We ran DFT-PBEsol on the band of the bend of OH bonded to Zr (2 modes per cell) at the reacting site before the step Zr-O-H* + Hf(NMe2)4 → Zr-O-Hf(NMe2)3* + HNMe2 (earlier: ZrCl4 binds at O-H and loses Cl as HCl, then H2O replaces the grafted group's Cl with OH, releasing HCl (three times)) on α-cristobalite SiO<sub>2</sub>(101) with a single-silanol density of 4.9 nm⁻² (slab model with a cell area of 1.6 nm²) (remark: such values missed their lab check in r2SCAN+rVV10; less sure, as it couples to atoms that were held) and found that its harmonic wavenumber (intensity-weighted mean) is 638 cm-1.